First-principles data

formula; system; theory; remark; initial-state O 1s core-level binding energy shift relative to the O average in the defect-free film [eV]; O 1s binding energy shift without final-state effects, relative to the same atom in the absence of the defect [eV]
amorphous InGaZnO4; "O atom (bonded to 3 Ga; 3.28 Å from the defect) at interstitial H (charge -1; as a hydroxyl; nearest metals In at 2.6 Å, Zn at 2.6 Å, Ga at 2.7 Å, Ga at 2.8 Å and In at 3.0 Å)"; DFT (r2SCAN); "not checked against measurements; a learned potential made the glass; metals trap two of the electrons, and in HSE06 such forms are almost never as stable as charge +1; includes a lasting rearrangement of the glass; without the cell's charged background, about 0.2 eV higher per unit of positive charge; with the core hole its sign may differ"; 0.24; -0.06